DFT results

[r2SCAN meta-GGA] cubic B1 Co3 Zr1 [No. 221]: magnetic moment per atom = 0.00 μB/atom
[r2SCAN+rVV10] RhSnS4 [C2/m]: normalized first moment of the occupied S 3p projected density of states about E_F = -2.69 eV
[r2SCAN meta-GGA] tetragonal Ga2 Mg2 Y1 [No. 139]: interband imaginary permittivity ε″ at 0.5 eV = 58, interband imaginary permittivity ε″ at 0.75 eV = 50, interband imaginary permittivity ε″ at 1 eV = 35, interband imaginary permittivity ε″ at 1.25 eV = 34, interband imaginary permittivity ε″ at 1.5 eV = 32, interband imaginary permittivity ε″ at 2 eV = 17
[r2SCAN+U+rVV10] trigonal Cl6 Cs2 Mg1 V1 [No. 164]: Bader volume averaged over Cs sites = 36.6 Å^3, Bader volume averaged over Mg sites = 5.3 Å^3, Bader volume averaged over V sites = 11.1 Å^3, Bader volume averaged over Cl sites = 30.5 Å^3
[HSE06 hybrid DFT] monoclinic C6H20N2O8P2 [No. 14]: calculated smallest direct gap = 7.85 eV, calculated E_g^SOC = 7.85 eV
[r2SCAN meta-GGA] monoclinic Mo3 O12 Rb2 Th1 [No. 15]: band gap pressure coefficient = -31.9 meV/GPa, calculated hydrostatic deformation potential of the gap (dE_g/dlnV) = 1.05 eV, calculated volume deformation potential of the minimum direct band gap = 1.06 eV, bulk modulus (K) = 33.1 GPa
[r2SCAN meta-GGA] KNa2CrH6 [P21/c]: μ_0M_s = 0.27 T
[r2SCAN meta-GGA] hexagonal Al1 Ga1 Yb1 [No. 194]: absorption cross section per unit volume of a small sphere in water from 400 to 700 nm = 16 μm²/μm³, absorption cross section per unit volume of a small sphere in water from 700 to 1350 nm = 7.1 μm²/μm³
[r2SCAN meta-GGA] MoCr4Al [F-43m]: absorption cross section per unit volume of a small sphere in water from 400 to 700 nm = 8.0 μm²/μm³, absorption cross section per unit volume of a small sphere in water from 700 to 1350 nm = 2.0 μm²/μm³
[r2SCAN+rVV10] PtAuTe4 [C2/m]: elastic stiffness C11 = 113 GPa, elastic stiffness C12 = 24.7 GPa, elastic stiffness C13 = 36.9 GPa, elastic stiffness C22 = 131 GPa, elastic stiffness C23 = 62.3 GPa, elastic stiffness C33 = 95.5 GPa
[r2SCAN+rVV10 shifted to the HSE06 gap] monoclinic F6 Hf1 In2 [No. 12]: energy at which direct absorption first reaches 1 per micrometre = 3.74 eV, calculated onset–gap separation (E_onset − E_gap) = 0.50 eV, energy at which direct absorption first reaches 10 per micrometre = 3.74 eV, direct-transition absorption coefficient α(589 nm) = 0.00 per μm, ideal PCE at 0.5 μm absorber thickness (direct transitions only) = 0.4 %
[r2SCAN meta-GGA] SrPtIn3 [Pnma]: Bader volume averaged over Sr sites = 20.5 Å^3, Bader volume averaged over Pt sites = 26.5 Å^3, Bader volume averaged over In sites = 25.9 Å^3